First-principles data

rock-salt GeC (space group Fm-3m)
functional: PET-MAD-S 1.6 (machine-learned potential)
relative total energy (R3m phase taken as zero): 913.0 meV per atom

1T-niobium disulphide
functional: rMS-RPBEl
remark: doubtful: it includes the strain energy of another functional's geometry
relative total energy (R3m phase taken as zero): 26.88 meV per atom

tetragonal mercuric sulfide (space group P4₂/mnm)
functional: vdW-DF3-opt2
remark: doubtful: it includes the strain energy of another functional's geometry
relative total energy (R3m phase taken as zero): 35.64 meV per atom

hexagonal SrNiPdSi (space group P6₃mc)
functional: SCAN
remark: doubtful: it includes the strain energy of another functional's geometry
relative total energy (R3m phase taken as zero): 0.08 meV per atom